Computed values

r2SCAN run on Ca5Au (space group Pnma, #62) finished: D(E_F) = 0.99 per eV per atom
r2SCAN run on ScHfZn3 (space group Cmcm, #63) finished: 400–700 nm absorption cross section per volume of a sphere in water in the small-particle limit = 22 μm²/μm³, 700–1350 nm absorption cross section per volume of a sphere in water in the small-particle limit = 6.5 μm²/μm³
r2SCAN run on Ca2La4Ti5O18 (space group R-3m, #166) finished: electron occupation of the 2p subshell per oxygen atom = 4.9, normalized first moment of the occupied O 2p projected density of states about the VBM = -2.19 eV
r2SCAN+U+rVV10 shifted to the HSE06 gap run on Ni2CoBr6 (space group C2/m, #12) finished: RI (long-wavelength limit) = 2.07, high-frequency dielectric constant ε_∞ = 4.28, refractive index at 589 nm = 2.14, long-wavelength refractive-index anisotropy = 0.071, 589 nm birefringence = 0.082, V_d = 19
r2SCAN run on YCuS2 (space group P2_12_12_1, #19) finished: electron effective mass for density of states calculations = 0.64 m_e, electron effective density of states (Nc) at 300 K = 1.3e+19 cm^-3, E_CB2 − E_CB1 = 0.21 eV, effective hole mass = 1.4 m_e, hole DOS mass m_dh = 1.6 m_e, effective valence band density of states (300 K) = 5.1e+19 cm^-3
r2SCAN run on EuIr2Ge2 (space group I4/mmm, #139) finished: second-order elastic constant C11 = 249 GPa, second-order elastic constant C12 = 92.6 GPa, second-order elastic constant C13 = 71.5 GPa, second-order elastic constant C33 = 175 GPa, second-order elastic constant C44 = 77.1 GPa, second-order elastic constant C66 = 106 GPa
HSE06 run on Ag2SeO4 (silver selenate) (space group Fddd, #70) finished: calculated E_g (direct) = 2.41 eV, bandgap calculated with spin–orbit coupling (SOC) = 2.16 eV
r2SCAN run on CaCu2Zn2 (space group I4/mmm, #139) finished: second-order elastic constant C11 = 95.8 GPa, second-order elastic constant C12 = 51.2 GPa, second-order elastic constant C13 = 69.8 GPa, second-order elastic constant C33 = 98.6 GPa, second-order elastic constant C44 = 32.0 GPa, second-order elastic constant C66 = 20.3 GPa
r2SCAN run on Y4SnCSb (space group Cmcm) finished: average Bader volume of Y = 17.2 Å³, average Bader volume of Sn = 47.8 Å³, average Bader volume of C = 18.2 Å³, average Bader volume of Sb = 46.5 Å³
r2SCAN run on Ir2ZrGe (space group Cmcm) finished: Ge quadrupolar coupling constant C_Q (absolute value) = 15.2 MHz, frequency of the uppermost Ge NQR line = 2.48 MHz
r2SCAN run on La2SeF4 (space group P4_2/mnm, #136) finished: nearest-neighbour La–F distance = 2.50 Å, nearest-neighbour La–Se distance = 3.01 Å
r2SCAN+rVV10 run on C13H12O2 (space group P-1, #2) finished: hole effective mass at 17° from [101] = 0.83 m_e, hole mass m_h at 6° off the b-axis = 2.5 m_e, hole effective mass at 20° from [10−1] = 10 m_e
r2SCAN run on thortveitite-type magnesium pyroarsenate finished: formation energy = -2.0 eV/atom
r2SCAN run on Ti4W2Al3C3 (space group C2/c, #15) finished: mean net atomic charge of Ti from Bader analysis = 1.43 e, mean net atomic charge of W from Bader analysis = 0.14 e, mean net atomic charge of Al from Bader analysis = -0.16 e, mean net atomic charge of C from Bader analysis = -1.84 e
r2SCAN run on NiRh2Zn (space group P4/mmm) finished: average Bader volume of Ni = 10.4 Å³, average Bader volume of Rh = 15.4 Å³, average Bader volume of Zn = 10.0 Å³
r2SCAN run on Zn2RhO4 (space group P4_122, #91) finished: d ln μ/d ln V of the magnetic moment μ = 0.06, bulk modulus B = 178 GPa
r2SCAN+rVV10 shifted to the HSE06 gap run on Rb2Sc2As2O (space group I4/mmm) finished: calculated absorption threshold measured from the band-gap energy = 0.11 eV, E_onset (direct absorption, α = 10/μm) = 2.17 eV, absorption coefficient at 589 nm from direct transitions = 6.3 per μm, ideal solar cell efficiency for a 0.5 μm thick absorber with direct absorption only = 21.5 %
r2SCAN run on HfTiC2 (space group R-3m) finished: V_zz at the Hf nucleus = 2.19 ×10²¹ V/m², hafnium electric field gradient (EFG) asymmetry parameter = 0.00, Hf quadrupolar coupling constant C_Q (absolute value) = 178 MHz, frequency of the uppermost Hf NQR line = 38.2 MHz, V_zz at the Ti nucleus = -0.39 ×10²¹ V/m², titanium electric field gradient (EFG) asymmetry parameter = 0.00
r2SCAN run on MoMnNi6 (space group P4/mmm, #123) finished: electron occupation of the 4d subshell per molybdenum atom = 5.4, normalized first moment of the occupied Mo 4d projected density of states about E_F = -3.85 eV, electron occupation of the 3d subshell per manganese atom = 5.6, normalized first moment of the occupied Mn 3d projected density of states about E_F = -2.98 eV, electron occupation of the 3d subshell per nickel atom = 8.8, normalized first moment of the occupied Ni 3d projected density of states about E_F = -2.36 eV
r2SCAN run on La2Ir2In (space group C2/c) finished: Ir–Ir nearest-neighbor distance = 2.56 Å, nearest-neighbour Ir–In distance = 2.80 Å, nearest-neighbour La–Ir distance = 2.99 Å
HSE06 run on Ga-1212 (Sr2YCu2GaO7) finished: calculated E_g = 2.8 eV
r2SCAN+U run on Na2CaFeO4 (space group I-4, #82) finished: VB1–VB2 splitting in the spin channel of the VBM = 0.00 eV
r2SCAN run on La2Ni4PtSb3 (space group P-4m2, #115) finished: average Bader volume of La = 21.4 Å³, average Bader volume of Ni = 14.6 Å³, average Bader volume of Pt = 22.4 Å³, average Bader volume of Sb = 23.5 Å³
r2SCAN+U run on YNi7O12 (space group Im-3) finished: local magnetic moment on O = -0.10 μ_B
r2SCAN run on RuRhPt6 (space group P4/mmm, #123) finished: mean net atomic charge of Ru from Bader analysis = 0.58 e, mean net atomic charge of Rh from Bader analysis = 0.24 e, mean net atomic charge of Pt from Bader analysis = -0.14 e
r2SCAN run on RhPt (space group R-3m) finished: nearest-neighbour Rh–Pt distance = 2.73 Å
r2SCAN+U run on AlVO3 (space group P-1) finished: magnetization M = 0.0 μB per atom
r2SCAN+rVV10 run on CrTi2Te6 (space group P-3m1, #164) finished: mean net atomic charge of Cr from Bader analysis = 0.94 e, mean net atomic charge of Ti from Bader analysis = 1.48 e, mean net atomic charge of Te from Bader analysis = -0.65 e
r2SCAN run on HoNiC2 (space group Amm2, #38) finished: reflectivity (450 nm) = 33 %, reflectivity (550 nm) = 39 %, reflectivity (633 nm) = 45 %, reflectivity (650 nm) = 45 %
r2SCAN run on NbNi9As2 (space group P4/mmm) finished: 400–700 nm absorption cross section per volume of a sphere in water in the small-particle limit = 12 μm²/μm³, 700–1350 nm absorption cross section per volume of a sphere in water in the small-particle limit = 2.9 μm²/μm³
r2SCAN run on LaTcO4Br (space group C2/m, #12) finished: magnetization M = 0.0 μB per atom
r2SCAN+rVV10 shifted to the HSE06 gap run on TlPuS2 (space group P6_3/mmc, #194) finished: RI (long-wavelength limit) = 2.53, high-frequency dielectric constant ε_∞ = 6.40, refractive index at 589 nm = 2.71, long-wavelength refractive-index anisotropy = 0.148, 589 nm birefringence = 0.264, E_onset (direct absorption, α = 1/μm) = 2.66 eV